DFT results

compound, symmetry, system, method, mean density of states in a window of roughly ±0.4 eV centred on E_F [states/eV per atom], electron spin polarization in an energy window around E_F [%], net spin magnetic moment per cell [Bohr magnetons], largest atomic spin magnetic moment [Bohr magnetons]
NbCrNi14, P4/mmm, "neutral Ni-site vacancy (VNi) (site 2 of 5), 32-atom supercell", DFT (r2SCAN), 1.037, -38.32, 15.65, 2.513